DFT results

RPBE on rescaled r2SCAN geometries gives a freestanding 0.73 nm (100) film of cubic OsSi in Pm$\bar{3}$m (5 atomic planes, top and bottom surfaces terminated by silicon) (remark: not checked against measurements) a formation energy per atom relative to the bulk compound at 0 K (chemical potential of excess atoms taken from silicon in the diamond structure) of 0.418 eV atom⁻¹ and a nominal-area surface energy γ (0 K, excess atoms at the chemical potential of bulk Si in the diamond structure) of 1.90 J/m².
RPBE on rescaled r2SCAN geometries predicts that a freestanding 0.72 nm (110) film of cubic ScAl in Pm$\bar{3}$m (3-layer slab) (remark: not checked against measurements) has an energy per atom relative to the bulk crystal at 0 K of 0.419 eV atom⁻¹ and a surface excess energy based on nominal area at 0 K of 1.22 J/m².
PBEsol on rescaled r2SCAN geometries gives a freestanding 1.16 nm (0001) film of hexagonal Al$_{3}$Ir in P6$_{3}$/mmc (9 atomic planes thick, aluminum outermost on each side, initially 1.32 Å from the aluminum–iridium plane beneath) (remark: not checked against measurements) an energy per atom relative to the bulk crystal at 0 K of 0.259 eV atom⁻¹ and a surface excess energy based on nominal area at 0 K of 1.58 J/m².
DFT (r2SCAN) predicts that a free-standing 1.18 nm diameter [2-1-10] nanowire of Pt2Al3 in P-3m1 (29 atoms per repeat, as Al17Pt12) (remark: not checked against measurements; partly reconstructed from the ideal cut) has a formation energy per atom relative to the bulk compound at 0 K (chemical potential of excess atoms taken from platinum metal) of 0.609 eV atom⁻¹ and a surface energy per nominal area at 0 K (excess atoms referenced to Pt metal) of 1.81 J/m².
RPBE on rescaled r2SCAN geometries gives a free-standing wire, 1.01 nm across and running along [0001], of hexagonal NbSi$_{2}$ in P6$_{2}$22 (wire stoichiometry Nb$_{12}$Si$_{24}$, 36 atoms in the 1D unit cell) (remark: not checked against measurements; partly reconstructed from the ideal cut) an energy per atom relative to the bulk crystal at 0 K of 0.697 eV atom⁻¹ and a surface excess energy based on nominal area at 0 K of 1.89 J/m².
PBEsol on rescaled r2SCAN geometries gives a free-standing 0.87 nm diameter [111] nanowire of RuSi in Pm-3m (24 atoms per repeat, as Ru12Si12) (remark: not checked against measurements) an energy per atom relative to the bulk crystal at 0 K of 0.865 eV atom⁻¹ and a surface excess energy based on nominal area at 0 K of 2.43 J/m².
DFT (PBEsol) gives a free-standing wire, 1.27 nm across and running along [110], of cubic Co in Fm$\bar{3}$m (30 atoms per unit cell) (remark: not checked against measurements) an energy per atom relative to the bulk crystal at 0 K of 0.577 eV atom⁻¹ and a surface excess energy based on nominal area at 0 K of 2.84 J/m².
DFT (r2SCAN) predicts that a freestanding 0.87 nm (0001) film of hexagonal TaSi$_{2}$ in P6$_{2}$22 (4-layer slab) (remark: not checked against measurements) has an energy per atom relative to the bulk crystal at 0 K of 0.513 eV atom⁻¹ and a surface excess energy based on nominal area at 0 K of 2.49 J/m².
PBEsol on rescaled r2SCAN geometries predicts that a free-standing wire, 0.56 nm across and running along [100], of cubic Mo$_{3}$Al in Pm$\bar{3}$n (wire stoichiometry Al$_{2}$Mo$_{6}$, 8 atoms in the 1D unit cell) (remark: not checked against measurements) has an energy per atom relative to the bulk crystal at 0 K of 2.050 eV atom⁻¹ and a surface excess energy based on nominal area at 0 K of 3.06 J/m².
DFT (r2SCAN) gives a free-standing wire, 0.61 nm across and running along [010], of orthorhombic Ru$_{2}$Si in Pnma (wire stoichiometry Ru$_{6}$Si$_{3}$, 9 atoms in the 1D unit cell) (remark: not checked against measurements; magnetic here, unlike the bulk, perhaps spuriously) an energy per atom relative to the bulk crystal at 0 K of 1.425 eV atom⁻¹ and a surface excess energy based on nominal area at 0 K of 2.67 J/m².
DFT (r2SCAN) predicts that a free-standing wire, 0.8 nm across and running along [110], of cubic OsAl in Pm$\bar{3}$m (wire stoichiometry Al$_{8}$Os$_{8}$, 16 atoms in the 1D unit cell) (remark: not checked against measurements; partly reconstructed from the ideal cut; magnetic here, unlike the bulk, perhaps spuriously) has an energy per atom relative to the bulk crystal at 0 K of 1.200 eV atom⁻¹ and a surface excess energy based on nominal area at 0 K of 2.87 J/m².